Calculated properties

[r2SCAN] LaIn3 (Pm-3m): phonon energy below which half of the resistivity at 77 K lies = 8.8 meV
[PBEsol with spin–orbit coupling] Hf2TlC (No. 194): phonon energy below which half of the resistivity at 77 K lies = 12 meV
[r2SCAN] LaScNi2Si2 (No. 164): phonon energy below which half of the resistivity at 77 K lies = 12 meV
[r2SCAN] Sr2Pd3Ag (No. 166): phonon energy below which half of the resistivity at 77 K lies = 10 meV
[r2SCAN] ZrNi2Si2 (No. 139): phonon energy below which half of the resistivity at 77 K lies = 18 meV
[PBEsol with spin–orbit coupling] Ta4NiP (No. 124): phonon energy below which half of the resistivity at 77 K lies = 14 meV
[r2SCAN] SrLaRu2Ge2 (No. 99): phonon energy below which half of the resistivity at 77 K lies = 11 meV
[r2SCAN] ScSi (No. 62): phonon energy below which half of the resistivity at 77 K lies = 23 meV
[r2SCAN] CaGaGe (No. 194): phonon energy below which half of the resistivity at 77 K lies = 6.5 meV
[r2SCAN] Ti8CN7 (Fm-3m): phonon energy below which half of the resistivity at 77 K lies = 24 meV
[r2SCAN] CaIrSn2 (Cmcm): phonon energy below which half of the resistivity at 77 K lies = 12 meV
[PBEsol with spin–orbit coupling] La2IrIn8 (No. 123): phonon energy below which half of the resistivity at 77 K lies = 9.8 meV
[PBEsol with spin–orbit coupling] Nb2Sn (No. 139): phonon energy below which half of the resistivity at 77 K lies = 18 meV
[r2SCAN] maslovite (BiPtTe): phonon energy below which half of the resistivity at 77 K lies = 8.1 meV
[r2SCAN] SmNiGe3 (No. 65): phonon energy below which half of the resistivity at 77 K lies = 12 meV
[r2SCAN] HfTa2C3 (No. 71): phonon energy below which half of the resistivity at 77 K lies = 14 meV
[r2SCAN] HoNi2Si2 (No. 139): phonon energy below which half of the resistivity at 77 K lies = 15 meV
[r2SCAN] TiSb2 (I4/mcm): phonon energy below which half of the resistivity at 77 K lies = 12 meV
[r2SCAN] Th2Pd (No. 140): phonon energy below which half of the resistivity at 77 K lies = 7.9 meV
[PBEsol with spin–orbit coupling] SrGaSn (No. 194): phonon energy below which half of the resistivity at 77 K lies = 9.2 meV
[r2SCAN] SmRhGe (No. 62): phonon energy below which half of the resistivity at 77 K lies = 10 meV
[r2SCAN] NbCu2 (No. 191): phonon energy below which half of the resistivity at 77 K lies = 19 meV
[r2SCAN] BaNb4O6 (P4/mmm): phonon energy below which half of the resistivity at 77 K lies = 22 meV
[r2SCAN] LaZn4 (Cmcm): phonon energy below which half of the resistivity at 77 K lies = 9.5 meV
[PBEsol with spin–orbit coupling] NbPt2 (No. 71): phonon energy below which half of the resistivity at 77 K lies = 15 meV
[PBEsol with spin–orbit coupling] NiSbSe (No. 198): phonon energy below which half of the resistivity at 77 K lies = 13 meV
[r2SCAN] ThCr2Si2-type BaRh2As2 (No. 139): phonon energy below which half of the resistivity at 77 K lies = 10 meV
[r2SCAN] BaNiGe (Pnma): phonon energy below which half of the resistivity at 77 K lies = 10 meV
[PBEsol with spin–orbit coupling] Pd5TlP (P4/mmm): phonon energy below which half of the resistivity at 77 K lies = 10 meV
[PBEsol with spin–orbit coupling] Y3Au2 (No. 127): phonon energy below which half of the resistivity at 77 K lies = 8.2 meV
[r2SCAN] L12 Zr3In: phonon energy below which half of the resistivity at 77 K lies = 14 meV
[r2SCAN] Ca2SnGe2 (No. 127): phonon energy below which half of the resistivity at 77 K lies = 11 meV